Q: What does HSE06 ΔSCF on r2SCAN+rVV10 geometries give for a surface O atom (bonded to 2 Zr, and to Ti of the adsorbate; 0.1 Å above the adsorbate-free surface's top heavy atom) beside intact adsorbed Ti(NMe2)4 on bare, unpassivated (-111) surface of the monoclinic polymorph of ZrO2 (coverage = 0.75/nm2) (remark: its lab check passed, but had no case like this)?
A: The O 1s BE (vs. E_vac of the adsorbate-free surface, one-point calibration to experiment) is 534.48 eV and the O 1s binding energy shift relative to the substrate peak is -0.70 eV.

Q: What does CCSD(T)//ωB97X-D3(BJ) give for the oxidative addition reaction Ir(CH2CHCH2)(CO)2 + CH4 → IrH(CH2CHCH2)(CH3)(CO)2 in the gas phase (remark: the same calculation in ωB97M-V missed its lab check on transition metals' reaction enthalpies)?
A: The enthalpy change of the reaction at 298 K is 38.6 kJ/mol.

Q: What does PBEsol ΔSCF on r2SCAN+rVV10 geometries give for a C atom (in CHO; bonded to H and O, and to O of the surface) of reacted CO (turned into CHO2 (with OH from the slab, on Ge)) on Ge(100)-(2×1) with one OH and one H coadsorbed on each dimer in a non-alternating arrangement along the row (coverage = 0.78/nm2) (remark: other products may be lower; less sure, as electrons probably drifted into a level that the hole pulls down)?
A: The C 1s BE (vs. E_vac of the adsorbate-free surface, one-point calibration to experiment) is 292.50 eV.

Task: estimate the hybrid DFT (HSE06) result for chlorine interstitial defect in amorphous In-Ga-Zn oxide of metal composition In:Ga:Zn = 5:1:6 (mean across sites, E_F at CBM, reservoir ½Cl2) (remark: a learned potential made the glass; not checked against measurements).
Answer: E_f (q = -1) -0.54 eV

Q: What does HSE06+D3(BJ) give for V_O near the interface of amorphous Al2O3 deposited on monolayer WSe2 (d = 1.7 Å from interface 1 into a-Al2O3, local coordination 3 × Al) (remark: one site in one model)?
A: The net magnetic moment (spin only) in charge state 0 is 0.00 Bohr magnetons and the closest Al–Al distance across the vacancy at charge 0 is 2.62 Å.

Q: What does r2SCAN+rVV10//rev-vdW-DF2 give for the reaction CH3CH2I* → CH3CHI* + H* on Mo(110) precovered with 10.7 F per nm² (1.12 nm² cell) (remark: the same calculation in rev-vdW-DF2 missed its lab check on clean surfaces' barriers; the layer rearranges into a higher form than its reference, and a lower one may exist; an adsorbed state may be short-lived; the layer has a lower arrangement that the search missed)?
A: The reverse activation barrier from the separately adsorbed products is 1.20 eV.

Q: What does PBEsol on HSE06 geometries give for Hf on Al's site next to a vacancy of O in θ-Al2O3 (C2/m) (charge 0, spin 1/2, on the Al site with 6 O at a mean 1.93 Å and the O site with 3 Al at a mean 1.79 Å, about Cs symmetry, nucleus: O with 3 Al at 1.78 to 1.87 Å, 3.95 Å from the atom with the most spin, mean of 2 alike)?
A: The ¹⁷O A_iso is -0.99 MHz, the electron–nuclear dipolar coupling constant T for ¹⁷O (A∥ = A_iso + 2T) is -1.02 MHz, the e²qQ/h for ¹⁷O is 2.62 MHz and the atomic spin population (Voronoi partitioning) is 0.003 electrons.

Task: estimate the HSE06 on r2SCAN geometries result for an O atom (bonded to 3 In at 2.10 to 2.15 Å) in amorphous InGaZnO_x (In/Ga/Zn molar ratio 3/1/1) (sample 8, generated by quenching, no defect introduced) (remark: such values missed their lab check; a learned potential made the glass).
Answer: ¹⁷O quadrupolar coupling constant C_Q 3.45 MHz

Task: estimate the PBEsol on r2SCAN geometries result for Be incorporated on the Si sublattice in IrSi (Pnma, no. 62) (remark: not checked against measurements).
Answer: defect formation energy of dissolved Be, chemical potentials fixed by bulk Be and bulk Si 1.22 eV

Task: estimate the r2SCAN+rVV10//rev-vdW-DF2 result for transfer of a N(CH3)2 ligand from adsorbed Al(N(CH3)2)2(Cp) to the Al-terminated Ni2Al3(10-11) surface, leaving Al(N(CH3)2)(Cp)* (remark: this method puts whole depositions too far uphill; an adsorbate's ring lies on the surface, and has nearly left its metal).
Answer: energy of reaction with all species adsorbed separately -0.15 eV

Task: estimate the DFT (r2SCAN) result for an O atom (bonded to 2 Ga and 1 Zn at 1.82 to 1.94 Å) in amorphous InGaZnO_x (In/Ga/Zn molar ratio 1/3/6) (sample 8, generated by quenching, no defect introduced) (remark: such values missed their lab check; a learned potential made the glass).
Answer: ¹⁷O quadrupolar coupling constant C_Q 4.26 MHz and quadrupole asymmetry parameter η 0.37

Task: estimate the LAK on r2SCAN+rVV10 geometries result for As-doped 2H-MoS2 (P63/mmc) with 1.56% of S sites substituted (5.8×10²⁰ cm⁻³) (bulk layered structure, periodically repeated neutral impurities, r2SCAN+rVV10 lattice of the pure host, spin-orbit coupling not included) (remark: not checked against measurements).
Answer: E_V − E_F (undoped host with the same number of holes in jellium) 0.323 eV

Task: estimate the r2SCAN+rVV10//rev-vdW-DF2 result for the reaction Hf(NH)F2* → Hf(HF)NF* on Hf/N-terminated HfN(100) (remark: this method puts whole depositions too far uphill).
Answer: energy of reaction with all species adsorbed separately 2.67 eV

Q: What does ωB97M-V/C-PCM//B3LYP-D4 give for the aqueous cleavage of the Ti-N bond of Ti(OH)3-NHTi(OH)3 (a cluster model of the oxidised surface of a nitride of Ti) by NH2OH (by its O) (with 3 extra explicit water molecules and 1 M etchant, route where the new group first attaches to the metal) (remark: this method missed its lab check; rough, as its top isn't a saddle; the metal has fewer neighbors than in many solids, so may react far more easily than its film; the metal may hold too few waters; ωB97M-V's barriers on metals are below measured ones; forms with a further bridge, which can be much lower, were left out)?
A: The ΔG‡ at 25 °C (maximum rise in G from the reactants or any prior minimum) is 23.8 kJ/mol and the log10 k (Eyring, per bond, k in s⁻¹, 25 °C, 1 M etchant) is 8.6.

Task: estimate the PBEsol ΔSCF on r2SCAN geometries result for a Pt atom (bonded to 1 O at 2.00 Å and 9 Pt at 2.61 to 2.99 Å; bonded to the added O; 2.3 Å into the electrode from the electrode's outer plane) at interstitial O (2.9 Å into the electrode from the electrode's outer plane) in a stack of pair of Pt(111) electrodes separated by amorphous HfO2 (remark: atoms' shifts narrowly missed their lab check; one small model of the interface; the stack has a lower, rebuilt form; includes a wider rearrangement of the stack).
Answer: E_B(Pt 4f, with defect) − E_B(Pt 4f, same atom without defect) 0.50 eV, contribution of initial-state effects to the platinum 4f XPS shift compared with the same atom without the defect 0.43 eV and final-state term of ΔE_B(Pt 4f) relative to the same atom in the defect-free model 0.07 eV

Task: estimate the PBEsol on HSE06 geometries result for Cr incorporated on the Si sublattice in zinc-blende Si0.5Ge0.5 (an ordered alloy, charge 0, spin 1, about Td symmetry, nucleus: Cr with 4 Ge at 2.48 Å, part of the defect and with the most spin) (remark: may be spin-contaminated).
Answer: atomic spin population (Voronoi partitioning) 2.914 electrons

Q: What does DFT (r2SCAN) give for an O atom (bonded to 1 Ga and 3 Zn; 3.35 Å from the defect) at interstitial H (charge -1; as a hydroxyl; nearest metals Zn at 2.3 Å, Zn at 2.5 Å, Zn at 2.6 Å, Zn at 2.6 Å and Ga at 2.8 Å) in amorphous gallium zinc oxide with an atomic Ga:Zn ratio of 1:1 (remark: such values missed their lab check; a learned potential made the glass; metals trap two of the electrons)?
A: The ¹⁷O quadrupolar coupling constant C_Q is 4.75 MHz and the quadrupole asymmetry parameter η is 0.72.

Task: estimate the HSE06 on r2SCAN geometries result for an O atom (bonded to 1 In and 2 Ga; 2.77 Å from the defect) at an O vacancy (charge 0; the missing O was bonded to 3 Ga; nearest metals Ga at 1.4 Å, Ga at 1.6 Å, Ga at 2.8 Å, Ga at 3.2 Å and Ga at 3.4 Å) in amorphous In-Ga oxide (In:Ga = 1:5) (remark: such values missed their lab check; a learned potential made the glass).
Answer: ¹⁷O quadrupolar coupling constant C_Q 5.02 MHz

Q: What does ωB97X-D3(BJ) give for the gas-phase oxidative addition Ir(hfac)(CO) + SiH2Cl2 → IrH(SiHCl2)(hfac)(CO), hfac = 1,1,1,5,5,5-hexafluoropentane-2,4-dionate (hfac: hexafluoroacetylacetonate)?
A: The Hirshfeld charge of the iridium atom in the product is 0.15 e.

Task: estimate the PBE0-D3(BJ)/SMD//B3LYP-D4 result for Si–N bond cleavage in Si(NHSiH3)(OH)2-NHSiH3 (a silicon nitride cluster model) by HF2⁻ with NH4⁺ in aqueous solution (3 additional explicit water molecules, 1 M preassociated etchant, associative pathway) (remark: this method missed its lab check; the change with temperature is unreliable; ωB97M-V's Si-N barriers are far below those from measured etch rates).
Answer: base-10 logarithm of the per-bond Eyring rate in s⁻¹ at 80 °C and a pre-associated etchant concentration of 1 mol L⁻¹ 3.6

Q: What does DFT (r2SCAN) give for an O atom (bonded to 2 In and 1 Ga at 1.89 to 2.09 Å) in amorphous indium gallium oxide with an atomic In:Ga ratio of 1:2 (sample 5, generated by quenching, no defect introduced) (remark: such values missed their lab check; a learned potential made the glass)?
A: The ¹⁷O quadrupolar coupling constant C_Q is 5.77 MHz and the quadrupole asymmetry parameter η is 0.44.

Q: What does RPBE//r2SCAN+rVV10 give for the removal of one surface atom as SiCl2(g) on HCl-covered Si(111)-(2×2) adatom–rest-atom reconstruction (3.9 HCl per nm², starting from the bare surface) (1.53 nm² surface cell) (remark: not checked against measurements; a rebuilt layer, which a real surface needn't reach; an upper bound)?
A: The lowest removal energy found among the sites, with any ligands supplied by the surface is 3.77 eV.

Task: estimate the collision-limit rate theory on ωB97M-V//ωB97X-D3(BJ) result for the gas-phase ligand transfer Zr(N(CH3)2)4 + AlH3 -> ZrH(N(CH3)2)3 + AlH2(N(CH3)2) (remark: not checked against measurements; no saddle was found, and the real rate may be far lower; the pair may be trapped as a complex).
Answer: common logarithm of an upper bound on the second-order rate coefficient in cm³ molecule⁻¹ s⁻¹ at 100 °C in the infinite-pressure limit -9.4, common logarithm of an upper bound on the second-order rate coefficient in cm³ molecule⁻¹ s⁻¹ at 200 °C in the infinite-pressure limit -9.3, common logarithm of an upper bound on the second-order rate coefficient in cm³ molecule⁻¹ s⁻¹ at 300 °C in the infinite-pressure limit -9.3 and common logarithm of an upper bound on the second-order rate coefficient in cm³ molecule⁻¹ s⁻¹ at 400 °C in the infinite-pressure limit -9.3

Task: estimate the PBE0-D3(BJ)//ωB97X-D3(BJ) result for the gas-phase ion-pair formation e⁻ + TePhCl → TeCl⁻ + Ph⁺ + e⁻ (remark: not checked against measurements).
Answer: E_th (thermochemical, 0 K) 8.65 eV

Q: What does harmonic transition-state theory on rev-vdW-DF2 give for the reaction Si(CH3)2(OC(CF3)(CHC(CF3)(O)))* → Si(CH3)(OC(CF3)(CHC(CF3)(O)))* + CH3* on Cu(111) (remark: this method missed its lab check on barriers)?
A: The log10 of the forward rate coefficient in s⁻¹ at 200 °C is 2.1, the log10 of the forward rate coefficient in s⁻¹ at 300 °C is 4.0, the log10 of the forward rate coefficient in s⁻¹ at 400 °C is 5.3 and the log10 of the reverse reaction rate per site in s⁻¹ at unit coverages and 300 °C is 9.8.

Task: estimate the LAK on r2SCAN geometries result for an In atom (neighbours O at 2.14, 2.14, 2.15, 2.20, 2.29 and 2.31 Å; nearest metal Zn at 2.98 Å; 2.65 Å from the defect) at interstitial H (charge +1; as a hydroxyl; nearest metals Zn at 2.4 Å, In at 2.5 Å, In at 2.6 Å, In at 2.7 Å and Zn at 2.8 Å) in amorphous indium zinc oxide with an atomic In:Zn ratio of 2:1 (remark: such values missed their lab check, which had only other elements; a learned potential made the glass).
Answer: C_Q (e²qQ/h) of ¹¹⁵In -169 MHz and quadrupole asymmetry parameter η 0.65

Q: What does a mean-field microkinetic model on RPBE//rev-vdW-DF2 (worse than guessing on published processes) give for thermal ALD of Ti5Si3 on Si/Ti-terminated Ti5Si3(0001) from Ti(N(CH3)2)2Cl2, then Si3H8 (doses: 10 Pa for 2 s then 100 Pa for 10 s, with 5 s purges) (remark: this model missed its lab check; growth from the precursor alone may be false; the model has no sink for the precursor's carbon, so any that stays limits growth; no growth of Ti5Si3; that may be false, as this functional puts deposition too far uphill; not yet steady)?
A: The net per-cycle Si growth at 100 °C is 0.0071 atoms/nm² and the net per-cycle Ti growth at 100 °C is 0.00 atoms/nm².

Q: What does DFT-PBEsol give for Pca2₁ ZrO2:N (3.12% anion-site substitution, 1.56% of O sites vacant for charge compensation) (pseudomorphic to the polar phase's (111) plane biaxially strained by 0%, adopting its own minimum-energy orientation, Zr32O61N2 cell) (remark: not checked against measurements)?
A: The total energy relative to the ferroelectric orthorhombic (Pca2_1) film is 0.0 meV per formula unit.

Task: estimate the rev-vdW-DF2//r2SCAN+rVV10 result for the etch step *GeF + HCl(g) → *GeF-Cl + H (on 1 O) (HCl splitting its H-Cl bond) on fluorinated rutile-phase GeO2(110) carrying 5.6 on-top F and 5.6 bridging F per nm² (1.07 nm² surface cell) (remark: not checked against measurements; other bonds change too; sensitive to the slab's thickness).
Answer: relative energy of the product (separated reactants = 0) 1.36 eV

Task: estimate the DFT (r2SCAN) result for an O atom (bonded to 1 In, 1 Ga and 1 Zn; 3.30 Å from the defect) at an O vacancy holding one H (charge -1; as H on metal; the missing O was bonded to 2 In and 2 Zn; nearest metals Zn at 1.8 Å, Zn at 1.9 Å, In at 2.4 Å, In at 3.1 Å and Zn at 3.5 Å) in amorphous In-Ga-Zn oxide (In:Ga:Zn = 2:1:3) (remark: not checked against measurements; a learned potential made the glass; the structure isn't a minimum in HSE06; it may ionize in a larger cell; metals trap two of the electrons, and in HSE06 such forms are almost never as stable as charge +1; without the cell's charged background, about 0.2 eV higher per unit of positive charge; with the core hole its sign may differ).
Answer: initial-state chemical shift of the O 1s binding energy from its mean in the defect-free film -0.03 eV and initial-state O 1s core-level shift (CLS) from the same atom's binding energy in the pristine structure 0.06 eV

Task: estimate the DFT (r2SCAN) result for an In atom (with a share of the trapped electrons; neighbours O at 2.17, 2.18, 2.50 and 2.53 Å; nearest metal Zn at 2.66 Å; 1.79 Å from the defect) at an O vacancy holding one H (charge -1; as H on metal; the missing O was bonded to 1 In and 3 Zn; nearest metals Zn at 1.7 Å, In at 1.8 Å, Zn at 2.2 Å, Zn at 2.5 Å and Zn at 3.5 Å) in amorphous In-Ga-Zn oxide (In:Ga:Zn = 1:1:2) (remark: a learned potential made the glass; it may ionize in a larger cell; metals trap two of the electrons, and in HSE06 such forms are almost never as stable as charge +1).
Answer: change in atomic-sphere s occupancy Δn_s (same atom, with the defect minus without) 0.27

Task: estimate the r2SCAN+rVV10 result for a 4-atom Zn cluster on bare ZrN(100) (unreacted with the surface) (remark: this method missed its lab check; the program warned about an electronic state).
Answer: energy of the heaped or upright form relative to the flat-lying form 0.52 eV